DFT results

[optB88-vdW//rev-vdW-DF2] reaction TiCpCl3* → TiCl3* + (Cp)* on Si-terminated C54-TiSi2(111) (remark: the same calculation in rev-vdW-DF2 missed its lab check; DFT didn't follow the whole path): activation energy from the adsorbed reactant = 1.06 eV, transition-state energy referenced to the vapor-phase reactant = 0.34 eV
[r2SCAN+rVV10//rev-vdW-DF2] bond scission of adsorbed CH4 that gives CH3* and H* on molybdenum (110) (remark: the same calculation in rev-vdW-DF2 missed its lab check): activation energy from the adsorbed reactant = 0.65 eV, transition-state energy referenced to the vapor-phase reactant = 0.49 eV
[r2SCAN+rVV10//rev-vdW-DF2] the reaction BO* → B* + O* on Al-terminated γ-TiAl(110) (remark: the same calculation in rev-vdW-DF2 missed its lab check; the slab's lower magnetic state isn't used): activation energy from the adsorbed reactant = 0.97 eV
[RPBE//rev-vdW-DF2] elementary step HCpEt* → CpEt* + H* on the (10-15) surface of ruthenium, EtCpH: 1-ethylcyclopentadiene: activation energy from the adsorbed reactant = 0.58 eV, transition-state energy referenced to the vapor-phase reactant = -0.77 eV